DD-r2SCAN gives Al on Si's site next to B on C's site in 4H-SiC (P63mc) (in its lowest form at each charge) (remark: not checked against measurements) a minimum principal component of the elastic dipole tensor, charge state +4, Fermi level at the valence band maximum (positive for expansion) of -10.3 eV, a middle eigenvalue of the elastic dipole tensor, charge state +4, E_F at the valence band maximum (positive for lattice expansion) of 6.4 eV and a largest principal value of the elastic dipole tensor in charge state +4 with the Fermi level at the VBM (positive for lattice expansion) of 6.4 eV.

LAK on r2SCAN geometries gives an O atom (bonded to 1 In and 3 Zn; 3.28 Å from the defect) at interstitial H (charge -1; as H on metal; nearest metals Zn at 1.7 Å, Zn at 1.7 Å, Zn at 2.1 Å, In at 3.4 Å and Zn at 3.5 Å) in amorphous In-Zn oxide (In:Zn = 1:1) (remark: such values missed their lab check; a learned potential made the glass; usually not the lowest form at this charge; includes a lasting rearrangement of the glass) a ¹⁷O NMR quadrupolar coupling parameter C_Q of 2.86 MHz.

r2SCAN+rVV10 gives a neutral S atom on Ge's site in clean Ge(001)-2×1 (1.28 nm² cell) (remark: this method missed its lab check; its electronic state is in doubt; may include the trapping of the dopant's carrier) an E_seg(9→4), inter-row site, negative = favourable of -0.32 eV.

LAK on r2SCAN geometries gives an O atom (neighbours Ga at 1.83 Å (which has 4 O), Ga at 1.86 Å (4 O), Zn at 2.09 Å (3 O); 3.44 Å from the defect) at an O vacancy holding one H (charge 0; as H on metal; the missing O was bonded to 1 Ga and 3 Zn; nearest metals Zn at 1.8 Å, Ga at 1.9 Å, Zn at 1.9 Å, Zn at 2.0 Å and Zn at 3.7 Å) in amorphous gallium-zinc oxide (1:1 Ga:Zn) (remark: not checked against measurements; a learned potential made the glass; it may ionize in a larger cell; this form is never the stable one in HSE06) a Fermi contact coupling A_iso of ¹⁷O of -90.0 MHz, a principal ¹⁷O HFCC (smallest in magnitude) of -83.0 MHz, an intermediate-magnitude principal value of the ¹⁷O hyperfine tensor of -83.0 MHz and a largest-magnitude principal value of the ¹⁷O hyperfine tensor of -104 MHz.

harmonic transition-state theory on rev-vdW-DF2 predicts that the elementary step RuH2(PF3)4* → RuH2(PF3)3* + PF3* on RuAl(110) with mixed Al/Ru termination (remark: this method missed its lab check on barriers; only an estimate, as no saddle converged) has a log10 of the backward rate constant in site⁻¹ s⁻¹ at 300 °C and unit coverages of -14.8 and a log10 of the reaction probability per incident gas molecule at 300 °C of 0.0.

DFT-PBEsol predicts that polar orthorhombic (Pca21) HfO2 with Ba on 3.12% of the cation sites and W on 3.12% of the cation sites (stress-free, one quasi-random Hf30BaWO64 cell, uniform polarization reversal with oxygen crossing the cation planes, through Pbcm) (remark: the same calculation in r2SCAN+rVV10 missed its lab check; real films switch at far lower fields) has an intrinsic coercive field from the maximum slope of the switching path, forward of 17.4 MV/cm and an intrinsic coercive field from the maximum slope of the switching path, backward of 20.1 MV/cm.

DFT-r2SCAN predicts that a nearest-neighbor Sc_Hf–Si_Hf pair in baddeleyite-type HfO2 (charge-state-specific ground-state geometry) (remark: not checked against measurements) has a V_rel (q = -1, E_F = VBM) of 2.1 Å^3, a trace of the relaxation volume tensor for q = -1, E_F at the CBM of 1.2 Å^3, a change in formation energy per unit tensile biaxial strain in the (001) plane for charge state -1 with the Fermi level at the valence band maximum of 53 meV/% and a strain sensitivity of the charged-state formation energy at the VBM, q = -1, uniaxial tensile stress along [100], signed per unit tensile strain of -95 meV/%.

TASK gives substitutional Pt on the Si sublattice with added H, close to the interface of SiO2 on Si(001) (model 3) (3.4 angstroms inside the silicon from interface 1) (remark: one site in one model; shallow levels aren't counted; the passivant doesn't stay bonded at the defect) an energetically favored charge state with E_F at the VBM of silicon of 1 e and a q(E_F = E_C), Si of -1 e.

LC-ωPBE-D3(BJ)/SMD//B3LYP-D4 predicts that Si-O bond cleavage in Si(C6H5)(OH)2-OSiH3 by OH⁻ in water (cluster model of a low-k film or silane monolayer) (with 3 extra explicit water molecules and 1 M etchant, via an associative route) (remark: this method missed its lab check) has a reactant-complex free energy at 25 °C, referenced to the free reactants of -6.5 kJ mol⁻¹, an activation free energy from the separated reactants to the first transition state (Si–O bond formation) at 25 °C of 38.2 kJ mol⁻¹, a G(adduct intermediate) − G(separated reactants) at 25 °C of 13.4 kJ mol⁻¹, a Gibbs energy of the Si–O cleavage transition state (TS2) at 25 °C measured from the reactants at infinite separation of 37.3 kJ mol⁻¹ and a G(product complex) − G(separated reactants) at 25 °C of -7.9 kJ mol⁻¹.

PBE0-D3(BJ) on r2SCAN+rVV10 geometries gives one NH3 molecule in amorphous As2Se3 (at one cell's bottleneck, centred 2.09 Å from the nearest atom of the undisturbed glass, closest contact N to As 2.48 Å) (remark: not checked against measurements; a learned potential made the glass; a lower path may be missing; counted from a lower form of the glass) a diffusion energy barrier ΔE_diff (top of the easiest pathway through the glass, with the lowest-energy site as zero) of 0.67 eV.

rev-vdW-DF2 gives *CH3CH(CH3)NH2 → *CH3CH(CH3)NH + *H on Ni2Al3(10-11) (Al-terminated) a r(N···H) of the scissile bond in the transition structure of 1.53 Å, a ν_imag of the transition state (magnitude, slab frozen) of 1246 cm^-1, a net Bader charge of the adsorbate at the transition state of -0.90 e and an E_ZPE(TS) − E_ZPE(IS) of -0.24 eV.

DFT-HSE06 predicts that an O-vacancy–2H complex near the interface of a HfO2 overlayer on GaN(0001) (Ga-face (0001) GaN/a-HfO2 interface 1, 0.8 Å into the HfO2) (remark: one site in one model; includes a wider rearrangement of the stack; a lower structure may be missing; not checked against measurements) has a binding energy (positive if bound) relative to 2 separate atoms of interstitial H 4.6 Å into the amorphous HfO2 (Fermi level at mid-gap of GaN) of -0.67 eV.

DFT-PBEsol predicts that the band of the antisymmetric N-C stretch of CH3 bonded to N (mixed with the rock of CH3 bonded to N; one mode per cell) at the reacting site after the step SiMe3(NMe2) → SiMe3* + NMe2* on O/W(110) (2×1), 0.5 ML in threefold hollow sites (A_cell = 1.1 nm²) (remark: the product may have lower forms) has a bond length averaged over the stretching bonds of 1.462 Å.

harmonic transition-state theory on rev-vdW-DF2 gives the reaction Ru(dmpd)2* → Ru(CH3C(CH2)CHC(CH2)CH2)(dmpd)* + H* on Ru(10-15) precovered with 11.8 H per nm² (1.69 nm² cell, dmpd: 2,4-dimethylpentadienyl) (remark: this method missed its lab check on clean surfaces' barriers; may be too fast, as any rise to the separated fragments isn't counted) a base-10 logarithm of the reaction probability per incident gas molecule at 300 °C, if not blocked by the layer of 0.0.

HSE06 (partly with r2SCAN force constants) + T-matrix and Boltzmann transport predicts that a W_In center in zinc indium gallium oxide (ZnInGaO4) (R3m) (ordered model, q = +2, 1 unpaired electron(s), no phonon–free-carrier scattering, 1×10²⁰ cm⁻³ defects, direction-averaged) (remark: the same calculation in r2SCAN missed its lab check on dopants that give free carriers; leaves out scattering by the defect's spin or reorientation; the change in the bonds probably reaches beyond the atoms calculated; the real, disordered material conducts heat much less well) has a lattice thermal conductivity κ_L at room temperature in the mass-only approximation for defect scattering of 22.7 W/(m·K).

RPBE on rescaled r2SCAN geometries gives interstitial S in VSi2 (P6222) (under 1 bar of S2, if no compound forms) (remark: not checked against measurements) a log10 of the equilibrium concentration of dissolved S in atoms per host atom at 100 °C of -71.3, a log10 of the equilibrium concentration of dissolved S in atoms per host atom at 400 °C of -42.0 and a log10 of the equilibrium concentration of dissolved S in atoms per host atom at 800 °C of -28.3.